Simulation summary

Task: estimate the r²SCAN+rVV10 result for the band of the bend of OH bonded to Si (mixed with the motion of the slab's own bonds; Si-O stretch of OH bonded to Si; one mode per cell) on amorphous SiO<sub>2</sub> surface carrying 2.1 × 10¹⁴ OSi(CH3)3/cm² and 2.1 × 10¹⁴ OH/cm² (1.5 nm² supercell) (remark: not checked against measurements; one small patch, and a learned potential made the glass).
Answer: IR band intensity per simulation cell (electric field along the surface normal) 2.6 km/mol